* amorphous mixed oxide of indium, gallium and zinc in the atomic proportions 3:1:1, 18 O atoms (those within 4 Å of the defect) at an O vacancy holding two H (charge 0; as two H on metals; the missing O was bonded to 4 In; nearest metals In at 2.1 Å, In at 2.2 Å, In at 2.4 Å, In at 2.6 Å and In at 3.8 Å): r2SCAN (remark: not checked against measurements; a learned potential made the glass; the structure isn't a minimum in HSE06) mean initial-state ΔEB(O 1s) relative to the same atoms with no defect -0.01 eV
* amorphous mixed oxide of indium, gallium and zinc in the atomic proportions 1:3:6, 19 O atoms (those within 4 Å of the defect) at an O vacancy with one H 3.7 Å away (charge -1; as H on metal; the missing O was bonded to 1 Ga and 3 Zn; the metals nearest to the vacant site are Ga at 1.3 Å, Ga at 1.7 Å, Zn at 2.3 Å, Zn at 3.3 Å and Zn at 3.4 Å): r2SCAN (remark: not checked against measurements; a learned potential made the glass; metals trap two of the electrons, and in HSE06 such forms are almost never as stable as charge +1; without the cell's charged background, about 0.2 eV higher per unit of positive charge) mean initial-state ΔEB(O 1s) relative to the same atoms with no defect -0.04 eV
* amorphous In-Ga oxide (In:Ga = 2:1), 14 non-hydroxyl O atoms (those within 4 Å of the defect) at interstitial H (charge -1; as a hydroxyl; nearest metals In at 2.5 Å, Ga at 2.7 Å, In at 2.8 Å, In at 2.8 Å and Ga at 2.9 Å): r2SCAN (remark: not checked against measurements; a learned potential made the glass; it may ionize in a larger cell; metals trap two of the electrons, and in HSE06 such forms are almost never as stable as charge +1; includes a lasting rearrangement of the glass; without the cell's charged background, about 0.2 eV higher per unit of positive charge) mean initial-state ΔEB(O 1s) relative to the same atoms with no defect -0.15 eV
* amorphous mixed oxide of indium, gallium and zinc in the atomic proportions 2:3:1, 15 O atoms (those within 4 Å of the defect) at an O vacancy with one H 2.5 Å away (charge -1; as H on metal; the missing O was bonded to 2 In, 1 Ga and 1 Zn; the metals nearest to the vacant site are In at 1.6 Å, Ga at 1.7 Å, Zn at 2.3 Å, In at 2.6 Å and In at 3.5 Å): r2SCAN (remark: not checked against measurements; a learned potential made the glass; metals trap two of the electrons, and in HSE06 such forms are almost never as stable as charge +1; without the cell's charged background, about 0.2 eV higher per unit of positive charge) mean initial-state ΔEB(O 1s) relative to the same atoms with no defect -0.11 eV
* amorphous mixed oxide of indium, gallium and zinc in the atomic proportions 1:3:2, 12 non-hydroxyl O atoms (those within 4 Å of the defect) at interstitial H (charge -1; as a hydroxyl; nearest metals Ga at 2.4 Å, Zn at 2.4 Å, In at 2.7 Å, Ga at 3.0 Å and Ga at 3.0 Å): r2SCAN (remark: not checked against measurements; a learned potential made the glass; metals trap two of the electrons, and in HSE06 such forms are almost never as stable as charge +1; without the cell's charged background, about 0.2 eV higher per unit of positive charge) mean initial-state ΔEB(O 1s) relative to the same atoms with no defect -0.12 eV
* amorphous mixed oxide of indium, gallium and zinc in the atomic proportions 1:4:1, 16 O atoms (those within 4 Å of the defect) at an O vacancy holding two H (charge 0; as two H on metals; the missing O was bonded to 1 In, 1 Ga and 1 Zn; nearest metals Ga at 1.7 Å, Zn at 2.1 Å, In at 2.3 Å, Ga at 3.3 Å and Ga at 3.7 Å): r2SCAN (remark: not checked against measurements; a learned potential made the glass) mean initial-state ΔEB(O 1s) relative to the same atoms with no defect 0.09 eV
* amorphous InGaZnO4, 16 O atoms (those within 4 Å of the defect) at an O vacancy holding one H (charge -1; as H on metal; the missing O was bonded to 1 In and 2 Ga; nearest metals Ga at 1.7 Å, Ga at 1.8 Å, In at 2.4 Å, Zn at 2.8 Å and Zn at 3.2 Å): r2SCAN (remark: not checked against measurements; a learned potential made the glass; metals trap two of the electrons, and in HSE06 such forms are almost never as stable as charge +1; without the cell's charged background, about 0.2 eV higher per unit of positive charge) mean initial-state ΔEB(O 1s) relative to the same atoms with no defect -0.09 eV
* a-Ga-Zn-O (cation ratio Ga:Zn = 1:2), 9 non-hydroxyl O atoms (those within 4 Å of the defect) at interstitial H (charge +1; as a hydroxyl; nearest metals Ga at 2.3 Å, Zn at 2.4 Å, Ga at 2.4 Å, Ga at 2.6 Å and Zn at 2.7 Å): r2SCAN (remark: not checked against measurements; a learned potential made the glass; without the cell's charged background, about 0.2 eV higher per unit of positive charge) mean initial-state ΔEB(O 1s) relative to the same atoms with no defect 0.14 eV
* a-In-Ga-O (cation ratio In:Ga = 1:1), 13 non-hydroxyl O atoms (those within 4 Å of the defect) at interstitial H (charge +1; as a hydroxyl; nearest metals In at 2.7 Å, In at 2.7 Å, In at 2.8 Å, Ga at 3.0 Å and Ga at 3.4 Å): r2SCAN (remark: not checked against measurements; a learned potential made the glass; without the cell's charged background, about 0.2 eV higher per unit of positive charge) mean initial-state ΔEB(O 1s) relative to the same atoms with no defect 0.18 eV
* amorphous In-Ga-Zn oxide (In:Ga:Zn = 1:1:4), 9 O atoms (those within 4 Å of the defect) at interstitial H (charge -1; as H on metal; nearest metals In at 1.8 Å, In at 2.1 Å, Zn at 2.2 Å, Zn at 2.4 Å and Zn at 3.2 Å): r2SCAN (remark: not checked against measurements; a learned potential made the glass; usually not the lowest form at this charge; without the cell's charged background, about 0.2 eV higher per unit of positive charge) mean initial-state ΔEB(O 1s) relative to the same atoms with no defect -0.25 eV
* a-Ga-Zn-O (cation ratio Ga:Zn = 2:1), 14 non-hydroxyl O atoms (those within 4 Å of the defect) at interstitial H (charge +1; as a hydroxyl; nearest metals Ga at 2.3 Å, Zn at 2.4 Å, Ga at 2.5 Å, Ga at 2.5 Å and Zn at 2.6 Å): r2SCAN (remark: not checked against measurements; a learned potential made the glass; without the cell's charged background, about 0.2 eV higher per unit of positive charge) mean initial-state ΔEB(O 1s) relative to the same atoms with no defect 0.17 eV
* a-In-Zn-O (cation ratio In:Zn = 1:3), 13 O atoms (those within 4 Å of the defect) at an O vacancy (charge 0; the missing O was bonded to 1 In and 3 Zn; nearest metals In at 1.7 Å, Zn at 1.8 Å, Zn at 2.1 Å, Zn at 2.5 Å and In at 3.3 Å): r2SCAN (remark: not checked against measurements; a learned potential made the glass; it may ionize in a larger cell) mean initial-state ΔEB(O 1s) relative to the same atoms with no defect 0.03 eV
* a-Ga-Zn-O (cation ratio Ga:Zn = 1:5), 12 non-hydroxyl O atoms (those within 4 Å of the defect) at interstitial H (charge +1; as a hydroxyl; nearest metals Zn at 2.4 Å, Zn at 2.5 Å, Zn at 2.6 Å, Zn at 2.8 Å and Zn at 2.8 Å): r2SCAN (remark: not checked against measurements; a learned potential made the glass; without the cell's charged background, about 0.2 eV higher per unit of positive charge) mean initial-state ΔEB(O 1s) relative to the same atoms with no defect 0.10 eV
* In2O3 (amorphous), 17 O atoms (those within 4 Å of the defect) at an O vacancy holding two H (charge 0; as two H on metals; the missing O was bonded to 3 In; nearest metals In at 2.2 Å, In at 2.3 Å, In at 2.4 Å, In at 3.2 Å and In at 3.2 Å): r2SCAN (remark: not checked against measurements; a learned potential made the glass) mean initial-state ΔEB(O 1s) relative to the same atoms with no defect 0.00 eV
* a-In-Ga-O (cation ratio In:Ga = 1:5), 12 O atoms (those within 4 Å of the defect) at interstitial H (charge -1; as H on metal; nearest metals Ga at 1.6 Å, Ga at 2.3 Å, Ga at 2.4 Å, Ga at 2.8 Å and Ga at 3.0 Å): r2SCAN (remark: not checked against measurements; a learned potential made the glass; usually not the lowest form at this charge; without the cell's charged background, about 0.2 eV higher per unit of positive charge) mean initial-state ΔEB(O 1s) relative to the same atoms with no defect -0.12 eV
* amorphous mixed oxide of indium, gallium and zinc in the atomic proportions 3:2:1, 18 O atoms (those within 4 Å of the defect) at an O vacancy with one H 2.3 Å away (charge -1; as H on metal; the missing O was bonded to 2 In and 2 Ga; the metals nearest to the vacant site are In at 1.8 Å, Ga at 2.2 Å, In at 2.4 Å, Ga at 2.4 Å and In at 2.8 Å): r2SCAN (remark: not checked against measurements; a learned potential made the glass; metals trap two of the electrons, and in HSE06 such forms are almost never as stable as charge +1; without the cell's charged background, about 0.2 eV higher per unit of positive charge) mean initial-state ΔEB(O 1s) relative to the same atoms with no defect 0.14 eV